First-principles data

Formula & Space group & System & Theory & Remark & Result \\
\hline
reaction NiCp(NO)* → Ni(NO)* + (Cp)* on Al/Ni-terminated NiAl(110) precovered with 3.0 (Cp) per nm² & - & 1.64 nm² surface supercell & RPBE//rev-vdW-DF2 & a lower path may have been missed; only an estimate, as no saddle converged; the reactant is unbound in this method, so this means little & activation barrier from the adsorbed reactant 1.90 eV \\
cluster of 4 iron atoms on the otherwise adsorbate-free (110) face of rutile TiO$_{2}$ & - & lowest-energy geometry found, no chemical reaction with the support & rev-vdW-DF2 & the same calculation in r2SCAN+rVV10 missed its lab check; depends on the slab's thickness & binding energy per atom against isolated adatoms (positive if bound) 0.48 eV; energy to detach one atom as an isolated adatom 0.94 eV; energy per atom relative to the bulk metal 1.66 eV; binding energy per atom against free atoms (positive if bound) 3.37 eV; energy to split into adsorbed clusters of 2 and 2 atoms 1.63 eV \\
amorphous indium gallium oxide with an atomic In:Ga ratio of 2:1 & - & O atom (bonded to 2 In and 1 Ga; 2.30 Å from the defect) at interstitial H (charge -1; as H on metal; nearest metals Ga at 1.7 Å, In at 1.9 Å, Ga at 3.0 Å, In at 3.2 Å and In at 3.4 Å) & HSE06 on r2SCAN geometries & such values missed their lab check; a learned potential made the glass; the structure isn't a minimum in HSE06; usually not the lowest form at this charge & quadrupole coupling C_Q of ¹⁷O 6.43 MHz \\
wurtzite polymorph of Al$_{0.67}$Sc$_{0.33}$N with As substituting for 8.33 of every 100 anions & - & fully relaxed, single Al$_{32}$Sc$_{16}$N$_{44}$As$_{4}$ SQS & r2SCAN+rVV10 & - & mean Born effective charge of Al (perpendicular to c) 2.68 e; mean Born effective charge of Al (along c) 2.69 e; mean Born effective charge of Sc (perpendicular to c) 3.07 e; mean Born effective charge of Sc (along c) 3.50 e; mean Born effective charge of N (perpendicular to c) -2.88 e; mean Born effective charge of N (along c) -2.97 e \\
grain-boundary diffusion of C in the fcc Ir Σ5 (001) twist boundary & - & - & r²SCAN & this method missed its lab check & segregation energy from its most stable site in bulk Ir (negative if bound) -1.21 eV \\
wurtzite BeO & - & substitutional Ta impurity at the Be site (TaBe) & HSE06 & spin-orbit coupling matters here, and is left out; less sure for a partly filled d or f shell; the host's gap may be too narrow & transition level below conduction band (-3/-4) 0.31 eV \\
pristine Ta(110) & - & Cl atom (bonded to Hf, and to 3 Ta of the surface; one of 2 alike) of intact adsorbed HfCl4, adsorbate coverage of 0.81 per nm² & r2SCAN ΔSCF on r2SCAN+rVV10 geometries & not checked against measurements; partly dissociated, with a bond stretched by over 18% & core-level Cl 2p3/2 binding-energy shift (relative to Cl bonded to Hf in gaseous HfCl4, after adding the adsorbate-free surface's work function) -1.30 eV; initial-state part of the Cl 2p3/2 shift (relative to Cl bonded to Hf in gaseous HfCl4, after adding the adsorbate-free surface's work function) 1.59 eV; final-state (screening) part of the Cl 2p3/2 shift (relative to Cl bonded to Hf in gaseous HfCl4, after adding the adsorbate-free surface's work function) -2.89 eV \\
a-In–Ga–Zn–O with cation ratio In:Ga:Zn = 2:1:3 & - & O atom (bonded to 3 In and 1 Zn; 2.65 Å from the defect) at an O vacancy (charge 0; the missing O was bonded to 2 In and 2 Zn; nearest metals Zn at 1.4 Å, In at 1.8 Å, Zn at 1.9 Å, In at 2.5 Å and In at 3.5 Å) & LAK on r2SCAN geometries & such values missed their lab check; a learned potential made the glass & quadrupole coupling C_Q of ¹⁷O 0.98 MHz \\
TiO$_{2}$-terminated tetragonal SrTiO$_{3}$(001), initially clean, with 0.8 HBr nm⁻² adsorbed & - & surface unit cell of 1.21 nm² & HSE06//r2SCAN+rVV10 & - & highest occupied level of the slab's upper half (relative to vacuum) -7.13 eV; lowest unoccupied level of the slab's upper half (relative to vacuum) -4.01 eV \\
a-SiOₓ (x = 1.5, Si$_{44}$O$_{66}$ model) & - & reaction Si-O + HCl → Si-Cl + H-O of one molecule with one Si-O bond, minimum encountered when sampling such bonds & r2SCAN on r2SCAN+rVV10 geometries & barely checked against measurements; the glass is a bond-switching model; probably about 0.2 eV too low, to judge by coupled cluster on molecules & transition-state energy (relative to the free gas and the empty glass) 0.51 eV \\
a Ge dangling bond (backed by two Si and one Ge) near the interface of SiO2 on relaxed Si0.5Ge0.5(001) & - & 1.4 Å into the Si0.5Ge0.5 from interface 1, total charge 0, reaction: Ge• + H2O → Ge-OH + H & RPBE & one path at one site in one model; the released atom ends up bonded, not free; more than one step, with one saddle converged; not checked against measurements & forward barrier 1.46 eV; reverse barrier 0.65 eV \\
ZnMgSe$_{2}$ & P-4m2 & substitutional Sc impurity at the Mg site (ScMg), atomically ordered alloy & HSE06 & - & distance from the Sc atom to its nearest neighbour, Se (charge +1) 2.56 Å; displacement of the Sc atom from the lattice site (charge +1) 0.01 Å \\
amorphous indium gallium oxide with an atomic In:Ga ratio of 1:1 & - & Ga atom (bonded to 5 O; 2.62 Å from the defect) at interstitial H (charge -1; as a hydroxyl; nearest metals In at 2.4 Å, Ga at 2.6 Å, In at 2.8 Å, Ga at 3.1 Å and Ga at 3.3 Å) & r²SCAN & not checked against measurements; a learned potential made the glass; metals trap two of the electrons, and in HSE06 such forms are almost never as stable as charge +1; without the cell's charged background, about 0.2 eV higher per unit of positive charge; with the core hole its sign may differ & initial-state Ga 1s binding-energy shift (relative to its element's mean in the defect-free film) -0.05 eV; initial-state Ga 1s binding-energy shift (relative to the same atom without the defect) 0.35 eV \\
chlorinated m-HfO$_{2}$(-111) with 9.2 Cl/nm² & - & ligand transfer Cl* + Hdmae → dmae* + HCl (dmae = 2-dimethylaminoethoxide), which hands dmae to a top Hf atom (originally bonded to 4 O and 3 Cl), surface unit cell of 1.31 nm² & ωB97M-V//r2SCAN+rVV10 & not checked against measurements; a far lower form of the product probably exists; includes the strain of a crowded layer & reaction energy (from the separated reactants to the separated products) -0.82 eV; reaction energy (from the separated reactants to the adsorbed products, before desorption) -1.13 eV; desorption energy of the gaseous product 0.31 eV \\
zincite (ZnO) & - & Ag–Sn defect pair (AgZn–SnZn), charge +2, spin 1/2, about C1 symmetry, nucleus: Ag with 4 O at 2.03 to 2.51 Å, part of the defect and with the most spin & DD-PBE0 on HSE06 geometries & transition-metal guests' couplings missed their lab check; the orbital term is left out, and may be large & isotropic ¹⁰⁷Ag hyperfine coupling a 76.5 MHz; axial ¹⁰⁷Ag hyperfine coupling b (A∥ = a + 2b) 27.2 MHz \\
interstitial O near the Al$_{2}$O$_{3}$/GaN(0001) interface & - & 3.2 Å into the GaN from interface 1, the Ga face, (0001), of GaN against Al2O3, bonded to 4 Ga at charge +2, bonded to 2 Ga + 1 N at charge 0, Fermi level at the VBM of GaN, against O2 molecules & r²SCAN & one site in one model; includes a wider rearrangement of the stack; the defect moves or rebonds away from this site; not checked against measurements & formation energy (charge +2) -0.01 eV; formation energy (charge +1) 0.78 eV \\
a-In–Ga–Zn–O with cation ratio In:Ga:Zn = 1:4:1 & - & O atom (bonded to 1 In and 2 Ga; 2.55 Å from the defect) at an O vacancy holding one H (charge -1; as H on metal; the missing O was bonded to 3 Ga; nearest metals Ga at 1.7 Å, Ga at 1.7 Å, Ga at 1.7 Å, Ga at 3.5 Å and Ga at 3.7 Å) & r²SCAN & not checked against measurements; a learned potential made the glass; metals trap two of the electrons, and in HSE06 such forms are almost never as stable as charge +1; without the cell's charged background, about 0.2 eV higher per unit of positive charge; with the core hole its sign may differ & initial-state O 1s binding-energy shift (relative to its element's mean in the defect-free film) -0.01 eV; initial-state O 1s binding-energy shift (relative to the same atom without the defect) 0.29 eV \\
a-In–Ga–Zn–O with cation ratio In:Ga:Zn = 1:2:1 & - & O atom (bonded to 1 Ga and 2 Zn; 2.89 Å from the defect) at an O vacancy (charge 0; the missing O was bonded to 1 In and 2 Ga; nearest metals Ga at 1.5 Å, Ga at 1.8 Å, In at 2.9 Å, In at 2.9 Å and Zn at 3.2 Å) & r²SCAN & not checked against measurements; a learned potential made the glass; with the core hole its sign may differ & initial-state O 1s binding-energy shift (relative to its element's mean in the defect-free film) -0.23 eV; initial-state O 1s binding-energy shift (relative to the same atom without the defect) 0.01 eV \\
gaseous AlCl3(py) & - & name: trichloro(pyridine)aluminium & G0W0@ωB97X-D3(BJ)//ωB97X-D3(BJ) & not checked against measurements & binding energy of occupied level 20 (counted from the highest, with levels of like energy grouped) 26.7 eV; binding energy of occupied level 21 (counted from the highest, with levels of like energy grouped) 30.9 eV \\
EtSH adsorbed on AlN(10-10), with one F on each top Al and one H on each top N & - & coverage 1.08 per nm², intact & HSE06-D3//r2SCAN+rVV10 & not checked against measurements & adsorption energy (negative if bound) -0.70 eV \\
Al$_{3}$InAs$_{4}$ & P-43m & substitutional Re impurity at the In site (ReIn), atomically ordered alloy & r²SCAN & the spin is unsure & unpaired electrons (charge +2) 2; unpaired electrons (charge +1) 1; unpaired electrons (charge 0) 0.0; unpaired electrons (charge -1) 1; local moment on the Re atom (charge +2, in its PAW sphere) 1.53 μB; local moment on the Re atom (charge +1, in its PAW sphere) 0.79 μB \\
reaction 5 Ti(N(CH3)2)2Cl2(g) + 3 SiCl4(g) + 6 H2(g) → Ti5Si3(s) + 10 CH3NCH2(g) + 22 HCl(g) & - & - & rev-vdW-DF2 & this method missed its lab check, putting depositions too far uphill & electronic reaction energy 33.52 eV; reaction free energy with each gas at 1 bar (200 °C) 19.50 eV; reaction free energy with each gas at 1 bar (300 °C) 16.95 eV; reaction free energy with each gas at 1 bar (400 °C) 14.39 eV \\
a-In–Ga–Zn–O with cation ratio In:Ga:Zn = 5:1:6 & - & O atom (neighbours Zn at 2.01 Å (which has 4 O), In at 2.09 Å (4 O), In at 2.24 Å (5 O), In at 2.28 Å (6 O); 2.61 Å from the defect) at an O vacancy (charge 0; the missing O was bonded to 3 In and 1 Zn; nearest metals Zn at 1.6 Å, In at 2.1 Å, In at 2.3 Å, In at 2.8 Å and In at 2.9 Å) & HSE06 ΔSCF on r2SCAN geometries & not checked against measurements; a learned potential made the glass & core-level O 1s binding-energy shift (relative to its element's mean in the defect-free film) 0.46 eV \\
dissociation of adsorbed CF$_{3}$CHO into adsorbed CF$_{3}$CO and H on Rh(100) & - & - & optB88-vdW//rev-vdW-DF2 & the same calculation in rev-vdW-DF2 missed its lab check & activation barrier from the adsorbed reactant 0.14 eV; energy of the transition state relative to the gas-phase reactant -1.38 eV \\